ωB97M-V/SMD//B3LYP-D4 run on combined attack of H₃PO₄ and H₃O⁺ on a Si(OH)₂F-OSiH₃ cluster representing SiO₂ with Si–O bond rupture in aqueous medium, 3 additional explicit water molecules, 1 M preassociated etchant, associative pathway (remark: this method missed its lab check) finished: electronic energy change on forming the reactant complex from the isolated reactants = -45.0 kJ mol⁻¹, Eel(TS1, Si-O formation) − Eel(separated reactants) = -36.2 kJ mol⁻¹, second-step (2 H transfers) transition-state electronic energy relative to the reactants at infinite separation = -8.6 kJ mol⁻¹, INT2 (adduct) electronic energy relative to infinitely separated reactants = -12.9 kJ mol⁻¹, ΔE(TS3, Si–O cleavage) relative to isolated reactants = -15.0 kJ mol⁻¹